## Ir(111) with no preadsorbed species, band of the Mo-Cl stretch of Cl bonded to Mo (one mode per cell) at the reacting site before the step MoO2Cl* → MoO2* + Cl* (earlier: MoO2Cl2 dissociates at its bond to Cl), supercell cross-section 1.0 nm²
rev-vdW-DF2 results
average length of the bonds undergoing the stretching vibration: 2.261 Å

## baddeleyite-type HfO2, pair made of a copper interstitial and yttrium at the hafnium position, lowest formation energy configuration for each q
DFT-r2SCAN results
remark: not checked against measurements
lowest principal elastic dipole moment at charge 0 (positive sign: defect expands the lattice): 8.3 eV
intermediate eigenvalue of the elastic dipole tensor in charge state 0 (positive for lattice expansion): 13.0 eV
highest principal component of the elastic dipole tensor, P_max (charge state 0, positive for expansion of the host): 23.0 eV

## amorphous oxide of Ga and Zn in the atomic ratio 1:2, O atom (bonded to 1 Ga and 3 Zn at 1.93 to 2.07 Å), melt-quench model no. 7, without defects
DFT-r2SCAN results
remark: such values missed their lab check; a learned potential made the glass
C_Q(¹⁷O): -1.38 MHz
ηQ: 0.37

## monoclinic ZrO2, pair made of lanthanum at the zirconium position and germanium at the zirconium position, charge 0, spin 1/2, about C1 symmetry, nucleus: O with 3 Zr at 2.06 to 2.14 Å, 2.7 Å from the atom with the most spin
PBEsol on HSE06 geometries results
remark: a lower, rearranged state exists
¹⁷O Fermi contact term: -3.58 MHz
anisotropic part b of the ¹⁷O hyperfine interaction (A∥ = a_iso + 2b): -5.02 MHz
e²qQ/h for ¹⁷O: -0.37 MHz
Voronoi atomic spin population ρ: 0.031 electrons

## AlH(CH3) adsorbed on the Cl-precovered (7.8 nm⁻²), Al/Ir-terminated IrAl(110) surface, cell cross-section 1.02 nm^2
optB88-vdW//rev-vdW-DF2 results
remark: the same calculation in rev-vdW-DF2 missed its lab check on clean surfaces; the layer rearranges into a higher form than its reference, and a lower one may exist; a bond is so stretched that an adsorbate may be little more than its pieces
change in E_ads with respect to the pristine surface (positive = less strongly bound): 0.21 eV

## gaseous YC14H19O in the saturated vapor over solid Y2(OtBu)2(C5H5)4, molecular crystal, space group P21/c, 2 formula units per primitive cell, hypothetical packing copied from the Er analogue
r2SCAN+rVV10//rev-vdW-DF2 results
remark: the same calculation in rev-vdW-DF2 missed its lab check on differences between like compounds; melting and decomposition are ignored; a very soft mode may overstate the entropy and pressure
equilibrium mole fraction at the temperature corresponding to a vapor pressure of 1 mmHg: 0.95

## HCOOH(ads) on CO-precovered Ru(10-15) with a CO areal density of 8.9 × 10^14 cm⁻², cell cross-section 1.35 nm^2
rev-vdW-DF2 results
remark: the layer rearranges into a higher form than its reference, and a lower one may exist; the search may have missed a lower arrangement of the layer
net charge of the adsorbed species by Bader analysis: 0.09 e
work function change upon adsorption, ΔΦ: -0.67 eV
largest harmonic frequency of the adsorbed species: 3144 cm^-1

## amorphous In-Zn oxide (In:Zn = 1:1), O atom (of those within 4 Å) whose 1s level changes most at an O vacancy holding one H (charge +1)
HSE06 on r2SCAN geometries results
remark: such values missed their lab check; a learned potential made the glass; some sites aren't minima in HSE06; some sites include a lasting rearrangement of the glass
average magnitude of C_Q = e²qQ/h for ¹⁷O across 21 sites: 3.07 MHz
smallest absolute ¹⁷O NQCC (C_Q) of 21 oxygen sites: 1.55 MHz
upper end of the range of ¹⁷O C_Q magnitudes across 21 sites: 5.63 MHz
¹⁷O NQCC (C_Q) magnitude scatter (1σ, N = 21 sites): 1.06 MHz
mean magnitude of the ¹⁷O quadrupolar coupling constant C_Q over the 7 sites coordinated by 2 In and 2 Zn: 2.96 MHz
mean magnitude of the ¹⁷O quadrupolar coupling constant C_Q over the 7 sites coordinated by 3 In and 1 Zn: 2.65 MHz

## In-Ga-Zn oxide (amorphous, 1:3:6 metal atomic ratio), O atom (bonded to 2 Ga and 1 Zn; to 1 Ga and 2 Zn without the defect; 2.52 Å from the defect) at an O vacancy with one H 2.9 Å away (charge -1; as H on metal; the missing O was bonded to 1 Ga and 3 Zn; the metals nearest to the vacant site are Zn at 1.7 Å, Ga at 1.7 Å, Zn at 1.7 Å, Zn at 2.6 Å and Zn at 2.9 Å)
DFT-r2SCAN results
remark: not checked against measurements; a learned potential made the glass; metals trap two of the electrons, and in HSE06 such forms are almost never as stable as charge +1; without the cell's charged background, about 0.2 eV higher per unit of positive charge; with the core hole its sign may differ
initial-state ΔBE(O 1s) vs. the O mean in the defect-free film: -0.28 eV
initial-state ΔBE(O 1s) vs. the same atom without the defect: -0.48 eV

## wurtzite AlN co-doped with 12.5% Mg and 12.5% Hf on the cation sublattice, with the dopants filling adjacent basal planes one after another, stress: 0, cell: Al36Mg6Hf6N48, polarization switching: homogeneous, path: via layered hexagonal
DFT (LDA) results
remark: not checked against measurements
polarization reversal barrier: 139.9 meV per formula unit
energy difference between the reversed and initial states at fixed dopant positions: -0.1 meV per formula unit
spontaneous polarization Ps (half the switched charge along c): 128.5 μC cm⁻²

## MoO2Cl2(ads) → MoOCl2(ads) + O(ads) on Mo3Si(110) (Si termination, Cl precoverage 7.4 nm⁻²), cell cross-section 1.35 nm^2
harmonic transition-state theory on rev-vdW-DF2 results
remark: this method missed its lab check on clean surfaces' barriers; the layer rearranges into a higher form than its reference, and a lower one may exist; may be too fast, as any rise to the separated fragments isn't counted
log10 of the forward rate constant in s⁻¹ at 200 °C: 9.0
log10 of the forward rate constant in s⁻¹ at 300 °C: 9.7
log10 of the forward rate constant in s⁻¹ at 400 °C: 10.2

## amorphous oxide of Ga and Zn in the atomic ratio 5:1, Ga atom (neighbours O at 1.83, 1.83 and 1.88 Å; H at 1.62 and 2.17 Å; nearest metal Ga at 3.05 Å; 1.62 Å from the defect) at an O vacancy holding two H (charge 0; as two H on metals; the missing O was bonded to 3 Ga; nearest metals Ga at 1.7 Å, Ga at 1.9 Å, Ga at 2.3 Å, Ga at 3.3 Å and Ga at 3.4 Å)
LAK on r2SCAN geometries results
remark: such values missed their lab check; a learned potential made the glass
⁷¹Ga quadrupolar coupling constant C_Q: 18.8 MHz
ηQ: 0.47

## amorphous In-Ga oxide (In:Ga = 1:1), O atom (bonded to 2 In and 2 Ga at 1.94 to 2.21 Å) (the lower in coupling of 2 such), defect-free, quenched sample 8
HSE06 on r2SCAN geometries results
remark: such values missed their lab check; a learned potential made the glass
C_Q(¹⁷O): 2.60 MHz

## clean (111)-oriented copper surface, one impact of a neutral 5 eV O atom, incidence along the surface normal, lateral distance 0.71 Å to one Cu at the top and 1.90 Å to another Cu at the top, slab temperature 0 K
r2SCAN molecular dynamics results
remark: one trajectory, not a mean
maximum depth d_max of O below the topmost host atom (negative above it): -0.93 Å
distance of closest approach between the projectile and any Cu atom: 1.32 Å

## reaction CHCHCCH* + O* → CHCCHC* + OH* on the Rh(100) surface
RPBE//rev-vdW-DF2 results
remark: not checked against measurements
surface reaction energy ΔE, each adsorbate in its own cell: -0.02 eV

## HfZrO4 (Pc), pair made of fluorine at the oxygen position and fluorine at the oxygen position, polar orthorhombic phase, Hf and Zr in alternate (001) planes, charge +1, spin 1/2, on the O site with 1 Hf and 2 Zr at a mean 2.11 Å and the O site with 2 Hf and 1 Zr at a mean 2.11 Å, about C1 symmetry, nucleus: F with 2 Zr at 2.18 to 2.30 Å, 1 Hf at 2.23 Å and 1 O at 2.47 Å, part of the defect, 2.18 Å from the atom with the most spin
DFT-HSE06 results
remark: this charge is never the stable one
Voronoi atomic spin population ρ: 0.029 electrons
site-projected net spin of p character (PAW sphere): 0.002 electrons